Calculated properties

Task: estimate the optB88-vdW//r2SCAN+rVV10 result for the reaction O-H* + HfCl4 → O-HfCl3* + HCl at a full inhibitor layer of acetic acid (bound by AcOH + OH* → C2H3O2* + H2O; 4.1 per nm²), less one molecule per cell, on amorphous MoO₃ with 4.1 × 10¹⁴ OH/cm² (model of Mo native oxide) (lateral cell area: 1.46 nm²) (remark: not checked against measurements; a structure isn't fully relaxed; one patch of a glass that a learned potential made; the reference layer relaxed to a lower form).
Answer: reaction energy (from the separated reactants to the separated products) -0.78 eV